Computed values

Task: estimate the RPBE//rev-vdW-DF2 result for the reaction Ti(N(CH3)2)Cp(NH)* → TiCp(NH)* + N(CH3)2* on N/Ti-terminated TiN(100) (remark: this method puts whole depositions too far uphill).
Answer: reaction energy (each species adsorbed separately) 0.80 eV

Task: estimate the DD-r2SCAN result for a Ga atom occupying an Al lattice site (Ga_Al) in corundum (Al2O3) (total magnetic moment 1 μB for q = -1 and 0 μB for q = -2) (remark: one charge is never the lowest (negative U); such values missed their lab check).
Answer: emission width at 0 K (hole capture at charge -2) 0.72 eV

Task: estimate the optB88-vdW//rev-vdW-DF2 result for CH2CCHC(CH2)OH on the Si-terminated PtSi(011) surface (axes b < a < c) (remark: the same calculation in rev-vdW-DF2 missed its lab check on binding energies).
Answer: harmonic free energy of adsorption at 10 Pa (200 °C) -1.57 eV, harmonic free energy of adsorption at 10 Pa (300 °C) -1.27 eV and harmonic free energy of adsorption at 10 Pa (400 °C) -0.98 eV

Task: estimate the r2SCAN meta-GGA result for Mo in an interstitial position (Mo_i) in B-Nb2O5.
Answer: distance from the Mo atom to its nearest neighbour, O (charge +6) 1.76 Å, distance from the Mo atom to its nearest neighbour, O (charge +1) 1.99 Å and distance from the Mo atom to its nearest neighbour, O (charge 0) 2.03 Å

Task: estimate the RPBE result for a Pt atom occupying a Si lattice site (Pt_Si) in TaSi2 (tantalum silicide) (P6222) (remark: not checked against measurements).
Answer: formation energy relative to that of Pt's most stable site (extreme Ta-rich limit, where a native defect costs no energy) 0.00 eV, formation energy relative to that of Pt's most stable site (extreme Si-rich limit, where a native defect costs no energy) 2.30 eV and formation energy relative to that of Pt's most stable site (chemical potentials midway between their two extremes) 0.00 eV

Task: estimate the r2SCAN+rVV10 result for one CH4 molecule in amorphous carbon-doped silicon oxide (SiCOH) with a methyl/Si molar ratio of one third (represented by Si30C10O55H30) (TS at the bottleneck of a single cell, center 1.69 Å from the nearest atom of the guest-free glass, closest contact d(H···H) = 1.99 Å) (remark: the glass is a bond-switching model; a lower path may be missing).
Answer: harmonic wavenumber of the guest with the glass held still (highest mode) 3200 cm-1, harmonic wavenumber of the guest with the glass held still (2nd highest mode) 3190 cm-1, harmonic wavenumber of the guest with the glass held still (3rd highest mode) 3140 cm-1, harmonic wavenumber of the guest with the glass held still (4th highest mode) 3030 cm-1, harmonic wavenumber of the guest with the glass held still (5th highest mode) 1560 cm-1 and harmonic wavenumber of the guest with the glass held still (6th highest mode) 1550 cm-1

Task: estimate the r2SCAN meta-GGA result for an O atom (neighbours In at 2.05 Å (which has 4 O), Zn at 2.12 Å (4 O), Zn at 2.14 Å (5 O), Zn at 2.19 Å (5 O); 2.74 Å from the defect) at an O vacancy (charge 0; the missing O was bonded to 1 In and 3 Zn; nearest metals In at 1.7 Å, Zn at 1.8 Å, Zn at 1.9 Å, Zn at 2.3 Å and Zn at 3.4 Å) in In-Zn-O in the amorphous phase (In:Zn at. ratio 1:3) (remark: not checked against measurements; a learned potential made the glass; with the core hole its sign may differ).
Answer: initial-state O 1s binding-energy shift (relative to its element's mean in the defect-free film) 0.34 eV and initial-state O 1s binding-energy shift (relative to the same atom without the defect) 0.38 eV

Q: What does HSE06 on r2SCAN+rVV10 geometries give for an O vacancy at the 180° domain wall on (010) in polar orthorhombic (Pca2₁) HfO2 (0 charge state, 4-coordinated O site, defect position (0.25, 0.25, 0.25) in the nonpolar parent cell, 1 defect/53 Å² of wall, tetragonal mode changing sign across the wall with polar layers in register, local Pbca structure) (remark: not checked against measurements)?
A: The binding energy to the wall (positive if they attract) is 0.007 eV and the size of its energy difference between the two domains is 0.001 eV.